First-principles data

Al2InP2Sb [Imm2], (100) face, 12.3 Å thick layer by r2SCAN+D3(BJ)-ATM -> valence band maximum below the vacuum level 5.15 eV
Zn2MgS2Te [Imm2], (100) face, 4.0 Å thick layer by HISS -> valence band maximum below the vacuum level 6.15 eV
CuBSe2 [Pna21], (010) face, 3.7 Å thick layer by DFT-HSE06 -> valence band maximum below the vacuum level 5.79 eV
BiSrBS4 [C2/m], (001) face, 14.6 Å thick layer by DFT-r2SCAN -> valence band maximum below the vacuum level 6.05 eV
AgNiO2 [C2/c], (001) surface, 5.0 Å film by DFT-HSE06 -> valence band maximum below the vacuum level 6.16 eV
Pb3SSeTe [P21/m], (110) face, 7.7 Å thick layer by DFT-PBEsol -> valence band maximum below the vacuum level 4.69 eV
NiMgO3 [Pnma], (100) face, 5.1 Å thick layer by DFT-PBEsol -> valence band maximum below the vacuum level 6.04 eV
NaLuPo2 [R-3m], (11-20) surface, 6.6 Å film by DFT-HSE06 -> valence band maximum below the vacuum level 4.52 eV
Ge6TeSe5 [Cm], (010) face, 5.9 Å thick layer by LAK -> valence band maximum below the vacuum level 5.23 eV
AlGa2AsTe3 [Cm], (010) face, 4.1 Å thick layer by DFT-HSE06 -> valence band maximum below the vacuum level 6.02 eV
SrSnS2 [P21/m], (110) surface, 8.8 Å film by DFT-HSE06 -> valence band maximum below the vacuum level 3.87 eV
Ta2MnF12 [P-1], 2D form, number of layers: 1 by DFT (LDA) -> valence band maximum below the vacuum level 7.08 eV
SnBaS3 [Pnma], (010) face, 7.9 Å thick layer by DFT-PBEsol -> valence band maximum below the vacuum level 5.35 eV
CdBeSe2 [Pmn21], (100) face, 11.7 Å thick layer by DFT-r2SCAN -> valence band maximum below the vacuum level 6.14 eV
Sn2ZrF8 [C2/m], sheet, 1 layer by r2SCAN+rVV10 -> valence band maximum below the vacuum level 6.86 eV
Tl4CsI5 [Immm], (001) face, 12.5 Å thick layer by DFT-PBEsol -> valence band maximum below the vacuum level 5.19 eV